DFT results

formula, symmetry, case, theory, remark, result
ordered In₀.₅Ga₀.₅N, "P3m1, no. 156", "biaxially strained by +1.5% in the (0001) plane, cell otherwise fixed", LDA, without LO-TO splitting, highest optical phonon frequency at Γ 642 1/cm
TiMoN₂, "P6̄, no. 174", "+2% strain along the [112̄0] axis, no transverse cell relaxation", r2SCAN, doubtful, DOS near EF (about ±0.4 eV) 0.217 states/eV per atom